First-principles data

Ir3AuAlB7 (Pm); DFT (PBEsol); density: 11.51 g/cm³; mean distance to the nearest neighbour: 2.004 Å; lattice constant a: 4.015 Å; lattice constant b: 3.177 Å; lattice constant c: 9.951 Å; β of the conventional cell: 94.99 °
La2ScHf (Pmm2); DFT-LDA; density: 7.907 g/cm³; mean distance to the nearest neighbour: 3.213 Å; lattice constant a: 3.286 Å; lattice constant b: 5.490 Å; lattice constant c: 5.836 Å; mean distance from the Hf site to its 12 nearest neighbours: 3.319 Å
CaSnO2 (R3m); DFT (PBE); density: 4.537 g/cm³; mean distance to the nearest neighbour: 2.197 Å; lattice constant a: 3.945 Å; lattice constant c: 15.54 Å; mean distance from the Ca site to its 4 nearest neighbours: 2.394 Å
BaPbPBr (Pmm2); r2SCAN meta-GGA; density: 4.229 g/cm³; mean distance to the nearest neighbour: 2.915 Å; lattice constant a: 4.264 Å; lattice constant b: 5.275 Å; lattice constant c: 7.949 Å; mean distance from the Br site to its 4 nearest neighbours: 3.323 Å
AlIn5NAs5 (Pm); r2SCAN meta-GGA; density: 5.528 g/cm³; mean distance to the nearest neighbour: 2.458 Å; lattice constant a: 7.167 Å; lattice constant b: 4.087 Å; lattice constant c: 10.15 Å; β of the conventional cell: 90.85 °
CuZn2O3 (P63mc); DFT (PBE); density: 5.495 g/cm³; mean distance to the nearest neighbour: 1.980 Å; lattice constant a: 3.259 Å; lattice constant c: 15.92 Å
NbZrCN (R3m); DFT (PBE); density: 7.408 g/cm³; mean distance to the nearest neighbour: 2.251 Å; lattice constant a: 3.212 Å; lattice constant c: 15.81 Å; mean distance from the Nb site to its 6 nearest neighbours: 2.249 Å
AgInS2 (Pmm2); DFT (PBEsol); density: 5.000 g/cm³; mean distance to the nearest neighbour: 2.489 Å; vs expt.: AgInS2 (chalcopyrite, I-42d): density = 5 g/cm³ (X-ray)
ScGaN2 (P4/mmm); DFT-LDA; density: 5.804 g/cm³; mean distance to the nearest neighbour: 2.163 Å; lattice constant a: 3.059 Å; lattice constant c: 4.362 Å; mean distance from the Ga site to its 6 nearest neighbours: 2.169 Å
RbSrFe4As4 (C2/m); DFT (PBEsol); density: 6.176 g/cm³; mean distance to the nearest neighbour: 2.494 Å; lattice constant b: 3.805 Å; lattice constant c: 7.602 Å; β of the conventional cell: 106.1 °; mean distance from the Rb site to its 20 nearest neighbours: 3.591 Å
CuAlS2 (Amm2); rev-vdW-DF2; density: 3.676 g/cm³; mean distance to the nearest neighbour: 2.352 Å; lattice constant a: 3.356 Å; lattice constant b: 3.347 Å; lattice constant c: 12.44 Å; mean distance from the S site to its 5 nearest neighbours: 2.464 Å; vs expt.: CuAlS2 (chalcopyrite, I-42d): density = 3.47 g/cm³
CuBiO2 (P4mm); PBE+D3(BJ); density: 8.944 g/cm³; mean distance to the nearest neighbour: 2.120 Å; lattice constant a: 4.050 Å; lattice constant c: 3.447 Å; mean distance from the Cu site to its 4 nearest neighbours: 2.052 Å